Computed values

formula & space group & system & functional & result \\
\hline
ordered Hf$_{0.5}$Zr$_{0.5}$O$_{2}$ & Pc, monoclinic & $\mathrm{W_{Hf}}$, polar orthorhombic phase, Hf and Zr in alternate (001) planes, charge +1, spin 1/2, about C1 symmetry, nucleus: O with 1 W at 1.93 Å, 1 Hf at 2.23 Å and 1 Zr at 2.24 Å, 1.93 Å from the atom with the most spin & HSE06 & ¹⁷O isotropic hyperfine coupling constant -0.19 MHz; anisotropic part b of the ¹⁷O hyperfine interaction (A∥ = a$_{iso}$ + 2b) -9.47 MHz; ¹⁷O quadrupole coupling constant 4.09 MHz; η$_{Q}$ 0.27; integrated spin magnetization in the atom's Voronoi volume 0.060 electrons; integrated p spin density inside the atomic PAW sphere 0.026 electrons \\
monoclinic HfO$_{2}$ & - & $\mathrm{W_{Hf}}$–$\mathrm{H_{i}}$ center, charge 0, spin 1/2, about C1 symmetry, nucleus: O with 1 H at 2.07 Å, 3 Hf at 2.09 to 2.26 Å and 1 W at 2.13 Å, 2.13 Å from the atom with the most spin & PBEsol on HSE06 geometries & ¹⁷O isotropic hyperfine coupling constant 3.21 MHz; anisotropic part b of the ¹⁷O hyperfine interaction (A∥ = a$_{iso}$ + 2b) -3.89 MHz; ¹⁷O quadrupole coupling constant -2.54 MHz; integrated spin magnetization in the atom's Voronoi volume 0.030 electrons \\